amorphous InGaZnO₄ (a-InGaZnO₄), In atom (bonded to 6 O; to 7 O without the defect; 3.65 Å from the defect) at interstitial H (charge -1; as a hydroxyl; nearest metals Zn at 2.3 Å, Ga at 2.4 Å, Zn at 2.6 Å, Ga at 2.7 Å and Zn at 2.7 Å)
functional: r2SCAN meta-GGA
remark: not checked against measurements; a learned potential made the glass; the structure isn't a minimum in HSE06; it may ionize in a larger cell; metals trap two of the electrons, and in HSE06 such forms are almost never as stable as charge +1; includes a lasting rearrangement of the glass; without the cell's charged background, about 0.2 eV higher per unit of positive charge; with the core hole its sign may differ
initial-state In 1s core-level binding energy shift relative to the In average in the defect-free film: 0.01 eV
initial-state In 1s core-level shift (CLS) from the same atom's binding energy in the pristine structure: 0.00 eV

amorphous InGaZnO_x (In/Ga/Zn molar ratio 1/1/2), In atom (bonded to 6 O; 3.62 Å from the defect) at an O vacancy (charge 0; the missing O was bonded to 1 Ga and 3 Zn; nearest metals Ga at 1.4 Å, Zn at 1.7 Å, Zn at 2.0 Å, Zn at 2.2 Å and In at 2.9 Å)
functional: r2SCAN meta-GGA
remark: not checked against measurements; a learned potential made the glass; with the core hole its sign may differ
initial-state In 1s core-level binding energy shift relative to the In average in the defect-free film: -0.30 eV
initial-state In 1s core-level shift (CLS) from the same atom's binding energy in the pristine structure: 0.01 eV